Computed values

ZrTiWTe6 (P-31c) | HSE (remark: doubtful: it includes the strain energy of another functional's geometry) | formation energy -0.54 eV/atom
intermetallic Co<sub>4</sub>PtAl<sub>3</sub> (#99) | PET-OMat-S (machine-learned potential) | lowest optical phonon at the zone centre (negative if imaginary) 89.10 cm⁻¹
indium gallium arsenide (InGaAs<sub>2</sub>) (#156), at the lattice parameters of InGaP<sub>2</sub> | BEEF-vdW (remark: without LO-TO splitting) | highest zone-center phonon frequency 273 cm-1
NbMoRuCo (F-43m), -2.4% uniaxial strain along [111] | GGA-PBEsol | volume 13.9 Å³/atom
hafnium scandium gallium nitride (Hf<sub>6</sub>ScGaN) (#156) | GGA-PBEsol | elastic constant C33 210.3 GPa | elastic constant C44 56.18 GPa | Poisson's ratio (Hill average) 0.311 | longitudinal speed of sound in a polycrystal 3.958 km/s | transverse speed of sound in a polycrystal 2.072 km/s | elastic Debye temperature 259.3 K
intermetallic TiRuCoAl (#47) | PET-OMat-S (machine-learned potential) | bulk modulus 191 GPa
AsBGaP (#160) | HSE | volume 16.9 Å³/atom
intermetallic NiCuAl (#74), at a pressure of 6 GPa | HSE | volume 12.0 Å³/atom
intermetallic CrAu<sub>8</sub> (#139) | GGA-PBEsol | net magnetic moment 0.48 μB/atom
MoSSe<sub>3</sub>Te<sub>2</sub>W<sub>2</sub> (#1), P1-type order, 38% pairs of dissimilar atoms | optB86b-vdW (remark: doubtful: it includes the strain energy of another functional's geometry) | energy relative to the Cm order with 42% unlike pairs -3.830 meV/atom
Zr3TiC2Pb2 (P3m1) | r²SCAN | density 8.807 g/cm³ | mean distance to the nearest neighbour 2.477 Å | lattice constant a 3.362 Å | lattice constant c 14.64 Å | mean distance from the Pb site to its 12 nearest neighbours 3.253 Å
Ba2Si3O8 (P21), +1.5% biaxial strain in the (001) plane, other dimensions held | HSE | calculated band gap 6.17 eV
scandium bismuth aluminum oxide (ScBi<sub>3</sub>Al<sub>2</sub>O<sub>9</sub>) (#12) | r²SCAN (remark: doubtful) | hole mass (harmonic mean over directions) 1.563 m_e
cobalt gallium germanide (CoGaGe) (#62), under biaxial strain of -2.25% in the (001) plane | BEEF-vdW | volume 14.9 Å³/atom
hafnium titanium silicide (HfTiSi) (#129) | MACE-MPA-0 (machine-learned potential) (remark: without LO-TO splitting) | highest zone-center phonon frequency 335 cm-1
barium rhodium oxide (BaRhO<sub>3</sub>) (#194) | PBEsol+DMFT | largest lasting moment of a d shell in the paramagnet 0.227 μB | largest instantaneous moment of a d shell 1.360 μB | mass enhancement of the quasiparticles 1.181
Sc4RuNi2Zn (R-3m) | GGA-PBEsol | formation energy -0.49 eV/atom
potassium cadmium chloride (K<sub>2</sub>CdCl<sub>4</sub>) (#12) | DD-RSH-CAM | calculated smallest direct gap 7.247 eV
tin telluride (SnTe<sub>2</sub>) (#166) | DFT-LDA | density of states within about 0.2 eV of the Fermi level 0.697 states/eV per atom | mean Fermi velocity 5.862 10⁵ m/s
intermetallic Au<sub>7</sub>AgCoSn<sub>3</sub> (#44) | optB88-vdW (remark: doubtful) | net magnetic moment 0.09 μB/atom
LaAuSn (P63mc) | GGA-PBEsol (remark: doubtful: the average over energy may be far from the value at the Fermi level itself, and can even change the other way) | density of states within about 0.2 eV of the Fermi level 0.220 states/eV per atom
GeSi<sub>2</sub> (#164), under biaxial strain of +2.4% in the (0001) plane | GGA-PBEsol | energy relative to the unstrained cell 15.18 meV/atom | mean in-plane stress, positive in tension 4.623 GPa
Ca2LaPt2PdSn3 (Amm2) | GGA-PBEsol | lattice constant a 4.174 Å | lattice constant b 12.74 Å | lattice constant c 7.486 Å | density 8.940 g/cm³ | mean distance to the nearest neighbour 2.872 Å
C<sub>4</sub>H<sub>8</sub>N<sub>10</sub>O<sub>8</sub> (#2), at a pressure of 3 GPa | rVV10 (remark: without LO-TO splitting) | highest zone-center phonon frequency 3358 cm-1
Ni<sub>2</sub>O<sub>4</sub>Si (#227) | GGA-PBEsol (remark: doubtful) | hole mass (harmonic mean over directions) 1.456 m_e
cadmium cobalt aluminum oxide (CdCoAl<sub>4</sub>O<sub>8</sub>) (#216) | r²SCAN | formation energy -2.69 eV/atom
intermetallic TiAg<sub>2</sub>Al (#225) | AM05 | bulk modulus 131 GPa
C10H8 (P21/c), at 0.5 GPa | HSE06+D3 | mean electron effective mass 3.28 m_e
MnRu2As (P4/mmm), spins up-up-down | r²SCAN | net magnetic moment 0.28 μB/atom
indium gallium selenide (In<sub>5</sub>Ga<sub>3</sub>Se<sub>8</sub>) (#6) | evGW@r²SCAN | calculated band gap 1.23 eV
BiVF6 (R-3) | GGA-PBEsol | density of states within about 0.2 eV of the Fermi level 0.947 states/eV per atom | spin polarisation near the Fermi level 100 % | largest spin moment on one atom 1.842 μB
Hf<sub>2</sub>S<sub>2</sub>SeTe (#8), at a pressure of 2 GPa | OFR2 | density of states within about 0.2 eV of the Fermi level 0.060 states/eV per atom